Calculated properties

r²SCAN+U, Reuss's bound at 300 K predicts that BeMnF4 in I4_1/amd, #141 has a Reuss bound on the bulk modulus at T = 300 K calculated with r²SCAN+U of 94.1 GPa.